Crystal & Functional & Distance to the nearest Al atom (at the easiest hop's saddle) [Å] & Height above the clean surface's outermost atom (at the easiest hop's saddle) [Å] & Bader charge (at the easiest hop's saddle) [e] & Magnitude of its Hirshfeld spin moment (at the easiest hop's saddle) [μB] \\
\hline
lone O ad-atom on Al(110) & r²SCAN+rVV10 & 1.79 & 0.35 & -1.77 & 0.00 \\